a huntite-type SmFe3(BO3)4(10-11) slab (O-terminated, with O and Fe beneath, from the bulk band edges) was studied in HSE (remark: 4f levels left out), where its CBM depth below vacuum equals 4.52 eV. Antisite indium on the zinc sublattice in tetragonal ZnIn2SnP4 (I-42m) (defect formation energy minimized over growth conditions) was studied in r2SCAN with HSE06 band edges, where its defect formation energy at mid-gap equals -0.04 eV. Within r²SCAN, the (0001) surface of Na2BaMg(PO4)2 (P-3) (ending in half a plane of Ba over O) is found to have a surface energy per unit area of 0.77 J/m^2. The selenium self-interstitial in tetragonal AgCuAl2Se4 (I-42m) (defect formation energy minimized over growth conditions) was studied in r2SCAN with HSE06 band edges, where its defect formation energy at mid-gap equals 1.80 eV. An aluminum monovacancy in tetragonal Al2GeSe (I-42d) was studied in r2SCAN with HSE06 band edges, where its ZPL (e⁻ capture at q = 0) equals 1.08 eV, its relaxation energy for electron capture in charge state 0 equals 0.71 eV, its mean phonon energy ħω for electron capture at q = 0 equals 15 meV, its lower bound on the electron–phonon coupling strength (Huang–Rhys S) for electron capture at defect charge 0 equals 46.2 and its classical barrier for nonradiative electron capture in the 0 charge state equals 0.05 eV. Within r²SCAN, the (20-1) surface of Ag2VO2(PO4) (C2/m) (ending in Ag2O over 3 O) is found to have a calculated Eg,surf of 1.69 eV. An iridium monovacancy in monoclinic IrSbAs (P21/c) was studied in r2SCAN with HSE06 band edges (remark: further charges may be stable), where its free-to-bound emission linewidth at 300 K (electron capture in charge state 0) equals 0.19 eV. Within PBE0, the hydrogen-vacancy pair (H_i–V_O) in monoclinic HfZrO4 (Pc) (alloy in an ordered configuration) (remark: the atom fills the vacancy) is found to have an ε(+3/+1) − Ev of 2.84 eV and an ε(+1/-1) − Ev of 5.30 eV. Within r²SCAN, a tetragonal BaFe2P2(103) slab (I4/mmm) (Fe-terminated, with P beneath) is found to have a work function Φ of 3.34 eV. Within r²SCAN, a hexagonal LaPd5(0001) slab (P6/mmm) (LaPd2-terminated, with 3 Pd beneath) is found to have a work function Φ of 4.02 eV. Substitutional magnesium on the gallium site in orthorhombic Ga3Al2P3S3 (Pmm2) (2h site at (0.5, 0.17, 0.49), under the most favorable growth conditions for the defect) was studied in r2SCAN with HSE06 band edges, where its defect formation energy at mid-gap equals 1.19 eV. Within r²SCAN, a chemically disordered alloy of Ni2.25Pd0.75B (Pnma) is found to have an alloy formation energy relative to the end members of 66.3 meV per atom, a solid-solution interaction parameter W of 0.471 eV per shared site, a mass density of 9.16 g/cm3 and a departure of the cell volume from Vegard's law (positive if larger) of 1.2 %. Within r2SCAN+rVV10, AgHgSBr (Pmma) is found to have a formation enthalpy of -0.36 eV per atom. Within r2SCAN with HSE06 band edges, an oxygen monovacancy in trigonal SrGeTeO6 (P312) (remark: further charges may be stable) is found to have an ε(+2/+1) − Ev of 2.13 eV, an Ec − ε(+2/+1) of 3.00 eV, an ε(+1/0) − Ev of 2.46 eV and an Ec − ε(+1/0) of 2.67 eV. Hf vacancy in HfS3 (Cmcm) (in the growth that favours it most) was studied in r2SCAN+rVV10 with HSE06 band edges (remark: further charges may be stable), where its defect formation energy at mid-gap equals 2.79 eV. Within r²SCAN, an orthorhombic Zr5Pd9P7(011) slab (Amm2) (Pd-terminated, with P and Pd beneath and, on the other side, P-terminated, with Pd beneath) is found to have an avg. surface energy γs of 1.55 J/m^2 and an average isotropic surface stress (positive = tensile) of 1.6 N/m.